Computed values

| Compound | Case | Method | Remark | Segregation energy from the film's middle (negative if favorable) [eV per Y] |
|---|---|---|---|---|
| slab model of the orthorhombic Pca21 HfO₂ (100) surface (free-standing, 6 cation layers) | 1×2 surface cell, polar axis c, bare, 1 Y on the Hf sublattice and 1 interstitial H per 51 Å² cell, dopants in the outermost cation layer | one-shot HSE06 on r²SCAN+rVV10 orbitals and geometries | the same calculation in r2SCAN+rVV10 missed its lab check; the doped film is only metastable; the doped film is only metastable with the dopants in the middle | -1.739 |
| free-standing Hf₀.₅Zr₀.₅O₂ slab (parent phase: monoclinic P21/c, orientation: (1̄11), cation layers: 6) | Hf and Zr in alternate planes, bare, doped with 1 Y for Hf and 1 interstitial H per 44 Å² cell, dopants in the second cation layer | one-shot HSE06 on r²SCAN+rVV10 orbitals and geometries | the same calculation in r2SCAN+rVV10 missed its lab check | 0.023 |